Simulation summary

crystal & symmetry & system & method & remark & result \\
\hline
(Lu, Nb) co-doped monoclinic HfO$_{2}$ (P21/c) with 6.25% Lu and 6.25% Nb on the cation sites & - & zero stress, one Hf$_{28}$Lu$_{2}$Nb$_{2}$O$_{64}$ special quasirandom structure (SQS) & r2SCAN+rVV10 & not checked against measurements & ε$_{∞}$ (mean) 4.68 \\
CaAg & #63 & single-crystalline, (110) top surface, in-plane current with I ⟂ [001], specularity parameter p = 0 at all surfaces & r2SCAN + a Boltzmann size-effect model & not checked against measurements; its bulk resistivity comes from a calculation that missed its lab check & resistivity at 295 K for a film thickness of 5 nm 27.4 uOhm cm; resistivity at 295 K for a film thickness of 10 nm 20.7 uOhm cm; resistivity at 295 K for a film thickness of 20 nm 17.1 uOhm cm \\
non-crystalline InGaZnO$_{4}$ formed by cooling at 270 kelvin per picosecond & - & O atom (bonded to 1 In, 1 Ga and 1 Zn at 1.80 to 2.11 Å), quenched, defect-free, sample ID 7 & r2SCAN & such values missed their lab check; a learned potential made the glass & nuclear quadrupole coupling constant C_Q of ¹⁷O 3.75 MHz; electric-field-gradient (EFG) asymmetry η 0.89 \\
cyclo[C(CHCH$_{3}$)CHCHCHCH](ads) → cyclo[C(CHCH$_{2}$)CHCHCHCH](ads) + H(ads) over Al-terminated RuAl (100) & - & - & rev-vdW-DF2 & - & transition-state C–H bond length for the bond being broken 1.92 Å; TS imaginary mode frequency with a frozen slab (absolute value) 384 cm⁻¹; transition-state net Bader charge of the adsorbate -1.61 e; ZPE correction to E$_{a}$,fwd -0.15 eV \\
dried a-SiO$_{2}$ with strained, exposed Si atoms and 1.4 free OH groups per nm² & - & S atom (bonded to H and C, and to Si of the surface) of intact adsorbed EtSH, adsorbed at an areal density of 0.69/nm² & PBEsol ΔSCF on r2SCAN+rVV10 geometries & not checked against measurements; one small patch, and a learned potential made the glass; the surface is metastable, as it has a lower form; at best metastable, as a reacted form is lower & S 2p3/2 core-level shift (CLS) referenced to S bonded to H and C in gas-phase C2H5SH 1.62 eV \\
ordered Hf$_{0.5}$Zr$_{0.5}$O$_{2}$ & #7 & N–C complex (N$_{O}$–C$_{O}$), ordered alloy, lowest-energy configuration for each charge state & HSE06 & not checked against measurements & lowest of the three principal elastic dipole components, charge +3, Fermi level pinned to the VBM (positive = lattice dilation) 1.5 eV; intermediate principal value of the elastic dipole tensor (positive = expansive) for charge state +3, Fermi level at the VBM 14.1 eV; largest eigenvalue of the defect force-dipole tensor at charge +3, with the Fermi level at the valence band edge (positive when the defect expands the lattice) 15.8 eV \\
gaseous SiF(OH)2 & - & name: fluorodihydroxosilicon & ωB97M-V without VV10//ωB97X-D3(BJ) & - & dipole moment 2.54 D \\
gallium arsenide & - & Bi on the Ga site (Bi$_{Ga}$), charge-neutral & r2SCAN & - & nearest-neighbor Bi–As distance (4 As atoms) 2.79 Å; Bi–As stretching force constant for the 4 nearest As neighbors 5.4 eV/Å² \\
cleavage of the Sn–O bond of the tin silicate cluster model Sn(OH)$_{3}$-OSi(OH)$_{3}$ by OH⁻ in water & - & with 3 extra water molecules treated explicitly, 1 mol L⁻¹ etchant, via hydrolysis & ωB97M-V/SMD//B3LYP-D4 & this method missed its lab check; includes the metal's uptake of water; the metal may hold too few waters; forms with a further bridge, which can be much lower, were left out & electronic energy ΔE of the prereaction complex referenced to the free reactants -190.0 kJ mol⁻¹; E$_{elec}$(PC) rel. to isolated reactants -168.9 kJ mol⁻¹ \\
uncovered (0001) face of ruthenium & - & Si atom (in Cl2Si; bonded to 2 Cl, and to 3 Ru of the surface) of reacted Si2Cl6 (split into ClSi (on Ru), 3 × Cl (on Ru) and Cl2Si (on Ru)), adsorbed at an areal density of 0.99/nm² & PBEsol ΔSCF on r2SCAN+rVV10 geometries & not checked against measurements; other products may be lower & binding-energy shift ΔE$_{B}$ of the Si 2p3/2 level from that of Si bound to 3 Cl and one Si in gaseous Si$_{2}$Cl$_{6}$ after addition of the adsorbate-free surface's work function φ -3.23 eV \\
Al3Sc & - & A step (close-packed, with a square microfacet) on the (111) surface, L12 structure, unreconstructed, one layer high, from the vicinal (223) surface with terraces 11.6 Å wide, lowest-energy edge termination in PBEsol at midway chemical potentials, whose least coordinated atom is Sc with 7 neighbours, with 0.33 more Sc atoms per period than the crystal and its terraces would have, for the Sc atom with 10 neighbours within 3.46 Å & PBEsol & - & displacement u$_{⊥}$ from the bulk lattice site (normal to the vicinal plane, positive outwards) 0.08 Å; average bond length change relative to bulk 0.7 %; ε$_{d}$ − E$_{F}$ (occupied states only) -1.46 eV \\
gas-phase conversion of WF$_{6}$ to W(HCOO)F$_{5}$ via protonolysis by HCOOH with release of HF & - & - & ωB97M-V//ωB97X-D3(BJ) (ωB97X-V for some structures) & this method missed its lab check on activation energies & activation enthalpy ΔH‡ at 298 K for the singlet pathway from isolated reactants 58.4 kJ mol⁻¹ \\